Simulation summary

* Ge–H oxidation reaction between the germanium model cluster GeH(GeH3)(OH)-H and H2O2 in water, single-step oxidation in 1 M etchant, 3 extra water molecules treated explicitly: ωB97M-V/SMD//B3LYP-D4 (remark: this method missed its lab check) electronic energy of the reactant complex relative to the separated reactants -36.3 kJ/mol, electronic energy of the product complex relative to the separated reactants -424.3 kJ/mol